According to HISS, a Si dangling bond (backed by two Si and one O) with added Br near the interface of HfO2/SiO2 on Si(001) (0.6 Å into the Si from interface 1, the upper (001) face of Si against SiO2) (remark: one site in one model; shallow levels aren't counted; a lower structure may be missing) has a charge state of lowest formation energy over the whole Si band gap of 0.00 e.

According to HISS, near-interface N vacancy in Si<sub>3</sub>N<sub>4</sub>/Si(111) (5.1 Å into the amorphous Si3N4 from interface 2, at a site bonded to 3 Si) (remark: one site in one model; shallow levels aren't counted) has a charge state of lowest formation energy over the whole Si band gap of 1 e.

According to hybrid DFT (HSE06), an O vacancy near the interface of SiO2 on Si(001) under 1.5% biaxial compression (2.7 Å into the amorphous SiO2 from interface 1, at a site bonded to 2 Si) (remark: one site in one model; shallow levels aren't counted) has a charge state of lowest formation energy over the whole Si band gap of 0.00 e.

According to HISS, a complex of fluorine with a Si dangling bond (back-bonded to 2 Si + 1 O) in the near-interface region of Al<sub>2</sub>O<sub>3</sub> on Si(001) (0.6 Å into the Si from interface 1, the upper (001) face of Si against Al2O3) (remark: one site in one model; shallow levels aren't counted; a lower structure may be missing) has a charge state of lowest formation energy over the whole Si band gap of 0.00 e.

At the hybrid DFT (HSE06) level, interstitial H near the interface of Si2N2O on Si(001) (4.5 Å into the amorphous Si2N2O from interface 2, bonded to 1 N at charge +1, bonded to 2 Si at charge -1) (remark: one site in one model; shallow levels aren't counted; its depth differs with its charge) shows a charge state of lowest formation energy over the whole Si band gap of 1 e.

At the hybrid DFT (HSE06) level, an N dangling bond (backed by two Si) with S in place of the N near the interface of Si4O5N2 on Si(001) (4.5 Å into the amorphous Si4O5N2 from interface 2) (remark: one site in one model; shallow levels aren't counted) shows a charge state of lowest formation energy over the whole Si band gap of 0.00 e.